First-principles data

formula & symmetry & theory & remark & result \\
\hline
RhClI2 & C2/m & r2SCAN+D3(BJ) & - & hole eff. mass (directional harmonic avg.) 1.537 m_0 \\
BaZnOSe & P3m1 & mTASK & doubtful & hole eff. mass (directional harmonic avg.) 0.458 m_0 \\
AlScYN$_3$ & P3m1, no. 156 & GGA-PBEsol & doubtful: the gap is so narrow that the bands may be inverted & hole eff. mass (directional harmonic avg.) 0.431 m_0 \\
Au$_2$NaKTe$_2$ & Amm2, no. 38 & vdW-DF & - & hole eff. mass (directional harmonic avg.) 0.735 m_0 \\
Al$_5$In$_2$P$_7$ & R3m, no. 160 & r2SCAN+D4 & - & hole eff. mass (directional harmonic avg.) 0.423 m_0 \\
BiK$_2$LiBr$_6$ & R3, no. 146 & GGA-PBEsol & - & hole eff. mass (directional harmonic avg.) 1.793 m_0; Hill shear modulus 5.22 GPa; modulus of elasticity (Hill average) 14.24 GPa; C11 29.46 GPa; C12 18.40 GPa \\
Zn$_2$HgCdTe$_4$ & Amm2, no. 38 & r²SCAN & - & hole eff. mass (directional harmonic avg.) 0.150 m_0 \\
SrAs$_2$Se$_2$S$_2$ & P1, no. 1 & r2SCAN+D3(BJ)-ATM & doubtful & hole eff. mass (directional harmonic avg.) 1.320 m_0 \\
Ba$_3$As$_2$Sb & P$\bar{6}$2m, no. 189 & r²SCAN & - & hole eff. mass (directional harmonic avg.) 0.693 m_0 \\
Ge$_2$Bi$_2$S$_2$Te$_3$ & R3m, no. 160 & r2SCAN+rVV10 & doubtful: two programs disagree under rVV10 & hole eff. mass (directional harmonic avg.) 0.423 m_0 \\
PbK$_2$Cl$_6$ & P$\bar{3}$m1, no. 164 & HISS+SOC & doubtful & hole eff. mass (directional harmonic avg.) 1.425 m_0 \\
PdSr$_2$TeO$_6$ & C2/m, no. 12 & LDA & - & hole eff. mass (directional harmonic avg.) 2.980 m_0 \\
BaCaPBr & R3m & GGA-PBEsol & doubtful & hole eff. mass (directional harmonic avg.) 0.797 m_0 \\
ZnH$_2$CdO$_2$Cl$_2$ & P3m1, no. 156 & r2SCAN+D4 & - & hole eff. mass (directional harmonic avg.) 1.451 m_0 \\
Ga$_2$SeTe$_2$ & Imm2, no. 44 & HLE17 & - & hole eff. mass (directional harmonic avg.) 1.286 m_0 \\
TaAu$_3$Te$_4$ & P$\bar{4}$3m, no. 215 & MVS & - & hole eff. mass (directional harmonic avg.) 0.376 m_0 \\